## Ni3S2, (10-11) thin film, about 12 Å thick, with Ga for the outermost Ni
DFT (PBE) results
density of states within about 0.2 eV of the Fermi energy: 0.466 states/eV per atom

## black As, free-standing 2D crystal, 3 layers
rev-vdW-DF2 results
density of states within about 0.2 eV of the Fermi energy: 0.056 states/eV per atom